Compound & Space group & Method & Remark & Energy of mixing from Ca2ScAg4Ge3 and Sr2ScAg4Ge3 in the P-4m2 structure [meV/atom] \\
\hline
SrCaScAg4Ge3 & I212121 & HISS & doubtful: it includes the strain energy of another functional's geometry & 2.449 \\